Computed values

Formula & System & Theory & Remark & Result \\
\hline
the reaction Ru(acac)2(CO)2* → Ru(acac)2(CO)* + CO* on Ru(0001) precovered with 23.9 B per nm² & 1.59 nm² cell, acac: acetylacetonate & harmonic transition-state theory on rev-vdW-DF2 & this method missed its lab check on clean surfaces' barriers; the barrier may be too high, as the path starts above the reactants' lowest state; the saddle has no imaginary mode on a rigid slab; the surface itself rearranges; the search may have missed a lower arrangement of the layer; may be too fast, as any rise to the separated fragments isn't counted & log10 of the probability of reaction per surface impingement from the gas at 300 °C -1.1 \\
reaction Sc(acac)3* → Sc(CH3C(O)CHC(CH2)O)(acac)2* + H* on Al/Sc-terminated Al3Sc(111) precovered with 10.3 Sc per nm² & 2.03 nm² cell, acac: acetylacetonate & harmonic transition-state theory on rev-vdW-DF2 & this method missed its lab check on clean surfaces' barriers; the surface itself rearranges; may be too fast, as any rise to the separated fragments isn't counted & log10 of the probability of reaction per surface impingement from the gas at 300 °C 0.0 \\
dissociation of Mo(acac)3* into Mo(acac)2* and acac* on Mo(110) with 9.1 preadsorbed O atoms per nm² & 1.75 nm² cell, acac: acetylacetonate & harmonic transition-state theory on RPBE//rev-vdW-DF2 & a lower path may have been missed; may be too fast, as any rise to the separated fragments isn't counted & log10 of the reactive sticking probability at 300 °C, assuming no blocking by the layer -16.8 \\
dissociation of adsorbed SiHCl3 into SiCl3* and H* on the Co/Si-terminated (100) surface of CoSi at an EtCp precoverage of 1.9 nm⁻² & 1.56 nm² cell & harmonic transition-state theory on rev-vdW-DF2 & this method missed its lab check on clean surfaces' barriers; any barrier to entering the layer is left out; may be too fast, as any rise to the separated fragments isn't counted & log10 of the reactive sticking probability at 300 °C, assuming no blocking by the layer -2.2 \\
CH3CH2OH* → CH3CH2O* + H* on Rh(111) precovered with 3.0 CH2CHCH2/nm² & 1.01 nm² cell & harmonic transition-state theory on rev-vdW-DF2 & this method missed its lab check on clean surfaces' barriers; any barrier to entering the layer is left out & log10 of the reactive sticking probability at 300 °C, assuming no blocking by the layer -2.7 \\
dissociation of adsorbed CH3OH into adsorbed CH3O and H on F-precovered Ir(211) (12.8 F atoms per nm²) & 1.09 nm² cell & harmonic transition-state theory on r2SCAN+rVV10//rev-vdW-DF2 & the same calculation in rev-vdW-DF2 missed its lab check on clean surfaces' barriers; the barrier may be far too high, as the path may not begin at the reactant's lowest pose; any barrier to entering the layer is left out & log10 of the reactive sticking probability at 300 °C, assuming no blocking by the layer -4.1 \\
the reaction SiHCl3* → SiHCl2* + Cl* on Si-terminated tetragonal WSi2(112) precovered with 14.5 Si per nm² & 1.24 nm² cell & harmonic transition-state theory on r2SCAN+rVV10//rev-vdW-DF2 & the same calculation in rev-vdW-DF2 missed its lab check on clean surfaces' barriers; the search may have missed a lower arrangement of the layer; the saddle is mainly another motion than the bond's breaking & log10 of the probability of reaction per surface impingement from the gas at 300 °C -4.2 \\
reaction NiCp(NO)* → Ni(cyclo[CCHCHCHCH])(NO)* + H* on Al/Ni-terminated NiAl(110) precovered with 22.4 Ni per nm² & 0.94 nm² cell & harmonic transition-state theory on rev-vdW-DF2 & this method missed its lab check on clean surfaces' barriers; the surface itself rearranges; the layer rearranges into a higher form than its reference, and a lower one may exist; may be too fast, as any rise to the separated fragments isn't counted & log10 of the probability of reaction per surface impingement from the gas at 300 °C 0.0 \\
reaction PtCl2(CO)2* → PtCl(CO)2* + Cl* on Si-terminated PtSi(011) (axes b < a < c) precovered with 17.7 Pt per nm² & 1.58 nm² cell & harmonic transition-state theory on RPBE//rev-vdW-DF2 & the surface itself rearranges; may be too fast, as any rise to the separated fragments isn't counted & log10 of the probability of reaction per surface impingement from the gas at 300 °C 0.0 \\
SiHCl3(ads) → SiCl3(ads) + H(ads) on Si-terminated Mo3Si(110), N(CH3)2-precovered at 3.7 nm⁻² & 1.35 nm² cell & harmonic transition-state theory on RPBE//rev-vdW-DF2 & the layer rearranges into a higher form than its reference, and a lower one may exist; the search may have missed a lower arrangement of the layer; any barrier to entering the layer is left out; may be too fast, as any rise to the separated fragments isn't counted & log10 of the reactive sticking probability at 300 °C, assuming no blocking by the layer -17.5 \\
SiH2Cl2(ads) → SiHCl2(ads) + H(ads) on TiSi2(111) (C54 phase, Si termination, F precoverage 15.4 nm⁻²) & 1.36 nm² cell & harmonic transition-state theory on r2SCAN+rVV10//rev-vdW-DF2 & the same calculation in rev-vdW-DF2 missed its lab check on clean surfaces' barriers; the layer has a lower arrangement that the search missed; the surface itself rearranges; counts from the reactant's rearranged layer; may include a further rebuilding of the surface; may be too fast, as any rise to the separated fragments isn't counted & log10 of the reactive sticking probability at 300 °C, assuming no blocking by the layer -12.7 \\
splitting of surface-bound SiH2I2 into adsorbed SiHI2 and one hydrogen adatom on the silicon-terminated (10-12) face of NbSi2 precovered with 16.3 fluorine atoms per square nanometer & 1.53 nm² cell & harmonic transition-state theory on rev-vdW-DF2 & this method missed its lab check on clean surfaces' barriers; the layer has a lower arrangement that the search missed; the surface itself rearranges; the layer rearranges into a higher form than its reference, and a lower one may exist; may include a further rebuilding of the surface; only an estimate, as no saddle converged & log10 of the reactive sticking probability at 300 °C, assuming no blocking by the layer -19.4 \\
reaction Cu(P(CH3)3)(acac)* → Cu(P(CH3)3)* + acac* on Al-terminated θ-CuAl2(001) precovered with 21.9 Cu per nm² & 1.83 nm² cell, acac: acetylacetonate & harmonic transition-state theory on optB88-vdW//rev-vdW-DF2 & the same calculation in rev-vdW-DF2 missed its lab check on clean surfaces' barriers; the saddle has no imaginary mode on a rigid slab; the surface itself rearranges; counts from the reactant's rearranged layer; the layer is metastable; may be too fast, as any rise to the separated fragments isn't counted & log10 of the probability of reaction per surface impingement from the gas at 300 °C 0.0 \\
reaction Co(Me-amd)2* → Co(CH3NC(CH2)NCH3)(Me-amd)* + H* on Si-terminated CoSi2(111) precovered with 8.1 Cl per nm² & 1.49 nm² cell, Me-amd: N,N'-dimethylacetamidinate & harmonic transition-state theory on r2SCAN+rVV10//rev-vdW-DF2 & the same calculation in rev-vdW-DF2 missed its lab check on clean surfaces' barriers; the surface itself rearranges; may be too fast, as any rise to the separated fragments isn't counted; may be bound too weakly, as this method favours another spin & log10 of the reactive sticking probability at 300 °C, assuming no blocking by the layer -14.3 \\